Computed values

| Crystal | Symmetry | Theory | Elastic constant C44 [GPa] | Poisson's ratio (Hill average) | Longitudinal speed of sound in a polycrystal [km/s] | Transverse speed of sound in a polycrystal [km/s] | Elastic Debye temperature [K] |
|---|---|---|---|---|---|---|---|
| CsKSSe | P3m1 | SevenNet-0 (machine-learned potential) | 8.25 | 0.299 | 2.726 | 1.459 | 144.1 |